Calculated properties

We ran transition-state theory on rev-vdW-DF2//r2SCAN+rVV10 on HfI4 adsorbed on a full inhibitor layer of acetic acid (bound by AcOH + OH* → C2H3O2* + H2O; 3.4 per nm²), less one molecule per cell, on amorphous SiO2 with 4.1 OH per nm² (1.45 nm² cell) (remark: not checked against measurements; one patch of a glass that a learned potential made; the slab has a lower form; with estimated vibrations) and found that its Arrhenius activation energy of molecular desorption (250 °C) is 1.15 eV, its log10 of the rate constant of molecular desorption in s⁻¹ (150 °C) is 4.5, its log10 of the rate constant of molecular desorption in s⁻¹ (250 °C) is 7.2 and its log10 of the rate constant of molecular desorption in s⁻¹ (350 °C) is 8.9.